DFT results

- TiSi2 in Fddd, #70, vacancy-mediated migration of Sc, replacing titanium, with a titanium-site vacancy as its partner, axes labelled in order of increasing length a, b, c: optB86b-vdW on r2SCAN geometries (remark: not checked against measurements; an upper bound; activation energies built on it missed their lab check) diffusion barrier along [101] 3.79 eV, upper limit on the migration energy for diffusion in all three dimensions 3.84 eV, E_saddle,max (solute hops) − E_min (solute–vacancy pair) 3.49 eV
- WC in P-6m2, K migration by the vacancy mechanism, on W's site, paired with a vacancy of W: PBEsol on r2SCAN geometries (remark: not checked against measurements; activation energies built on it missed their lab check) barrier to migration parallel to the (001) plane 4.95 eV, upper limit on the migration energy for diffusion in all three dimensions 4.95 eV, E_saddle,max (solute hops) − E_min (solute–vacancy pair) 1.71 eV
- Ta4N5 in I4/m, #87, diffusion of interstitial Sc: PBEsol on r2SCAN geometries (remark: not checked against measurements; a lower path may be missing) diffusion barrier along [001] 5.64 eV, upper limit on the migration energy for diffusion in all three dimensions 5.84 eV, highest saddle-point energy along the Sc diffusion path relative to bulk Sc 3.73 eV
- AuAl2 in Fm-3m, #225, vacancy-mediated migration of Ru, substituting for Al, as a complex with a vacant Al site: PBEsol on r2SCAN geometries (remark: not checked against measurements; an upper bound; activation energies built on it missed their lab check) E_m (3D) 2.36 eV, E_saddle,max (solute hops) − E_min (solute–vacancy pair) 1.97 eV
- TiSi in Pnma, #62, vacancy-mediated migration of Os, substituting for Ti, with an Ti vacancy partner, cell setting b < c < a: optB86b-vdW on r2SCAN geometries (remark: not checked against measurements; activation energies built on it missed their lab check) diffusion barrier along [010] 3.22 eV, upper limit on the migration energy for diffusion in all three dimensions 3.69 eV, E_saddle,max (solute hops) − E_min (solute–vacancy pair) 2.80 eV
- diffusion of the pair of substitutional Zn and a vacancy on Ru sites along the Σ3 (111)[1-10] symmetric tilt grain boundary in CsCl-type RuAl: RPBE (remark: not checked against measurements) diffusion barrier along [1-10] 2.47 eV, diffusion barrier along [11-2] 2.47 eV, migration barrier along the easiest direction, referenced to bulk 0.30 eV, migration barrier in the easiest direction minus the bulk's, plus the segregation energy -0.69 eV
- ZrB2 in P6/mmm, #191, vacancy-mediated migration of Na, substituting for Zr, as a complex with a vacant Zr site: r²SCAN (remark: not checked against measurements; a lower, disordered structure isn't counted; activation energies built on it missed their lab check) barrier to migration parallel to the (001) plane 4.88 eV, upper limit on the migration energy for diffusion in all three dimensions 8.32 eV, E_saddle,max (solute hops) − E_min (solute–vacancy pair) 2.01 eV
- ZrC in Fm-3m, #225, vacancy-mediated migration of Fe, substituting for C, as a complex with a vacant C site: r²SCAN (remark: not checked against measurements; activation energies built on it missed their lab check) E_m (3D) 2.37 eV, E_saddle,max (solute hops) − E_min (solute–vacancy pair) 0.28 eV
- V2AlC in P6_3/mmc, #194, diffusion of interstitial Pd: RPBE on r2SCAN geometries (remark: not checked against measurements) barrier to migration parallel to the (001) plane 0.41 eV, upper limit on the migration energy for diffusion in all three dimensions 8.78 eV, highest saddle-point energy along the Pd diffusion path relative to bulk Pd 2.32 eV
- diffusion of the pair of substitutional Ta and a vacancy on Al sites along the (211) twin boundary in θ-CuAl2: GGA-PBEsol (remark: not checked against measurements; a lower path may exist) diffusion barrier along [01-1] 1.41 eV, migration barrier in the plane, perpendicular to [01-1] 1.41 eV, migration barrier along the easiest direction, referenced to bulk -0.06 eV, migration barrier in the easiest direction minus the bulk's, plus the segregation energy -0.52 eV
- diffusion of the pair of substitutional Ge and a vacancy on Si sites along the Σ5 (001) twist grain boundary in diamond-cubic Si, charge state 0: GGA-PBEsol (remark: not checked against measurements) diffusion barrier along [310] 1.87 eV, migration barrier along the easiest direction, referenced to bulk 1.53 eV, migration barrier in the easiest direction minus the bulk's, plus the segregation energy -0.51 eV
- HfC in Fm-3m, Ga migration by the vacancy mechanism, on Hf's site, paired with a vacancy of Hf: PBEsol on r2SCAN geometries (remark: not checked against measurements; a lower resting form isn't counted; a lower path may be missing; activation energies built on it missed their lab check) E_m (3D) 4.25 eV, E_saddle,max (solute hops) − E_min (solute–vacancy pair) 2.28 eV
- Mo3Si in Pm-3n, #223, vacancy-mediated migration of Al, substituting for Mo, as a complex with a vacant Mo site: RPBE on r2SCAN geometries (remark: not checked against measurements; an upper bound; activation energies built on it missed their lab check) E_m (3D) 2.24 eV, E_saddle,max (solute hops) − E_min (solute–vacancy pair) 1.36 eV
- TiTaN2 in I4_1/amd, #141, diffusion of interstitial Pd, ordered alloy: optB86b-vdW on r2SCAN geometries (remark: not checked against measurements) diffusion barrier along [010] 0.76 eV, E_m (3D) 0.93 eV, highest saddle-point energy along the Pd diffusion path relative to bulk Pd 9.57 eV
- bixbyite Y2O3, diffusion of interstitial He, path: the lowest for long-range travel, charge 0: GGA-PBEsol (remark: not checked against measurements) barrier height for migration 0.80 eV, migration volume (positive if pressure raises the barrier) 2.1 Å^3, strain derivative of the migration barrier for biaxial strain in the (001) plane (tensile positive), minimum over orientations -28 meV/%, strain derivative of the migration barrier for biaxial strain in the (001) plane (tensile positive), maximum over orientations -3 meV/%, minimum strain derivative of the migration barrier over orientations, uniaxial stress along [110] (tensile strain positive) -30 meV/%, largest (most positive) strain coefficient of the migration energy among orientations, under uniaxial tension along [110] 8 meV/%
- migration of the complex of substitutional S and a vacancy on Ir sites along the Σ3 (111) symmetric tilt grain boundary about [1-10] in CsCl-structured IrAl: GGA-PBEsol (remark: not checked against measurements; a path might leave an antisite behind; a lower path may exist) diffusion barrier along [1-10] 2.18 eV, diffusion barrier along [11-2] 2.18 eV, migration barrier along the easiest direction, referenced to bulk -2.18 eV, migration barrier in the easiest direction minus the bulk's, plus the segregation energy -3.66 eV
- migration of the complex of substitutional Nb and a vacancy on Ni sites along the Σ3 (112) symmetric tilt grain boundary about [1-10] in CsCl-structured NiAl: GGA-PBEsol (remark: not checked against measurements; a path might leave an antisite behind; may depend on the cell's width; a lower path may exist) diffusion barrier along [1-10] 2.65 eV, migration barrier along the easiest direction, referenced to bulk 0.04 eV, migration barrier in the easiest direction minus the bulk's, plus the segregation energy -0.78 eV
- A-type La2O3, vacancy-mediated Be diffusion on the La sublattice, path: the lowest for long-range travel within one plane, charge -4: HSE (remark: the pair may not be bound; not checked against measurements) barrier height for migration 0.69 eV
- NbC in Fm-3m, Sn migration by the vacancy mechanism, on Nb's site, paired with a vacancy of Nb: RPBE on r2SCAN geometries (remark: not checked against measurements; the ideal crystal is unstable in this method; an upper bound; activation energies built on it missed their lab check) E_m (3D) 4.57 eV, E_saddle,max (solute hops) − E_min (solute–vacancy pair) 1.67 eV
- Mo2N in I41/amd, Sb migration by the interstitial mechanism: optB86b-vdW on r2SCAN geometries (remark: not checked against measurements; the host's order may not be its lowest; the perfect host can distort, which makes this less sure) E_m (3D) 1.71 eV, highest saddle-point energy along the Sb diffusion path relative to bulk Sb 8.78 eV
- Ti2N in P4_2/mnm, #136, vacancy-mediated migration of Ga, substituting for Ti, as a complex with a vacant Ti site: RPBE on r2SCAN geometries (remark: not checked against measurements; activation energies built on it missed their lab check) diffusion barrier along [001] 2.18 eV, upper limit on the migration energy for diffusion in all three dimensions 2.32 eV, E_saddle,max (solute hops) − E_min (solute–vacancy pair) 2.18 eV
- diffusion of the pair of substitutional Zn and a vacancy on Si sites along the (211) twin boundary in C11b MoSi2: RPBE (remark: not checked against measurements) diffusion barrier along [1-20] 1.54 eV, diffusion barrier along [21-5] 1.54 eV, migration barrier along the easiest direction, referenced to bulk 0.95 eV
- RuSi in Pm-3m, Mn migration by the vacancy mechanism, on Ru's site, paired with a vacancy of Ru: PBEsol on r2SCAN geometries (remark: not checked against measurements; an upper bound; sensitive to the numerical settings; activation energies built on it missed their lab check) E_m (3D) 4.32 eV, E_saddle,max (solute hops) − E_min (solute–vacancy pair) 4.32 eV
- wurtzite GaN in P6_3mc, #186, diffusion of interstitial Fe, path: the lowest for long-range travel within one plane, charge +1: GGA-PBEsol (remark: not checked against measurements) barrier height for migration 0.92 eV